Computed values

Y16CrSe15S16 (space group #8)
functional: r2SCAN meta-GGA
compression modulus: 63 GPa